B3LYP-D4/C-PCM run on intermediate in the aqueous cleavage of the Si-O bond of Si(OH)-O at a corner of the cube Si8O12, whose other corners bear H (a cluster model of SiO2) by HF, 3 further explicit waters, etchant at 1 mol/L, associative path; at this point: adduct finished: Si–O_LG distance (LG: leaving group) = 1.676 Å, new-bond length d(Si–F) = 1.870 Å, angle subtended at the central atom by the added group and the leaving group = 85 °
r²SCAN + Landauer transport run on (11-24)[1-100] STGB in hcp Zr (remark: this method missed its lab check; a lower structure may exist; may depend on the cell's size; the boundary changed form in its last relaxation) finished: Sharvin-corrected specific resistance = 5.27 fΩ m², mean electron reflectance = 74.6 %, areal Landauer conductance = 0.1414 ×10¹⁵ S/m²
rev-vdW-DF2 run on solid Mg(C2H12B2N)2(thf) (C2H12B2N has SMILES [BH3-][N+]([BH3-])(C)C), molecular crystal, space group Cc, 2 formula units per primitive cell (remark: this method missed its lab check on differences between like compounds; this functional's sublimation energies depend on the pseudopotentials) finished: electronic energy change on sublimation (no vibrational terms) = 124.2 kJ/mol, estimated sublimation enthalpy ΔH_sub at 298 K (static ΔE_sub − 2RT) = 119.2 kJ/mol, static sublimation energy without molecular relaxation = 130.2 kJ/mol, energy change on relaxing an isolated molecule from its crystal geometry = -6.1 kJ/mol
harmonic transition-state theory on optB88-vdW//rev-vdW-DF2 run on SiCl3F(ads) → SiCl3(ads) + F(ads) on Ni-terminated δ-Ni2Si(100) (axes b < a < c) (remark: the same calculation in rev-vdW-DF2 missed its lab check on barriers; only an estimate, as no saddle converged) finished: lg(k_fwd/s⁻¹) at 200 °C = 2.4, lg(k_fwd/s⁻¹) at 300 °C = 4.2, lg(k_fwd/s⁻¹) at 400 °C = 5.6, log10 of the reverse reaction rate per site in s⁻¹ at unit coverages and 300 °C = 1.3, log10 of the fraction of gas-phase collisions with the surface that lead to reaction at 300 °C = -4.8
rev-vdW-DF2 run on cyclo[CH2CH2CH2CHCHCH]* → chd* + H* on Mo(111), chd: 1,3-cyclohexadiene (remark: not checked against measurements) finished: energy change of the surface reaction, each species adsorbed on its own = -0.42 eV
r2SCAN run on amorphous indium gallium oxide (1:1 In:Ga) with one O replaced by F, at an O site originally bonded to Ga at 1.82 Å, In at 2.03 Å, Ga at 2.11 Å (remark: a learned potential made the glass; not checked against measurements; one site in one model; the ion has left its site, so it's more like an interstitial near a neutral vacancy; includes a lasting rearrangement of the glass) finished: Ec − ε(+/−) = -0.76 eV
PBE0-D3(BJ) run on gas-phase reaction Rh(cod)Cp → Rh(cyclo[CH2CH2CHCHCH2CHCHCH])Cp + H, cod: 1,5-cyclooctadiene (remark: not checked against measurements) finished: ΔH_298K of reaction = 357.6 kJ/mol, molar reaction entropy at 298 K, 1 bar = 122 J/(mol K)
r²SCAN with semicore states run on amorphous InGaZnO4 (cooled at 3 K/ps), O atom (bonded to 1 In, 1 Ga and 2 Zn at 1.80 to 2.23 Å), defect-free, quenched sample 8 (remark: such values missed their lab check; a learned potential made the glass) finished: C_Q(¹⁷O) = -2.67 MHz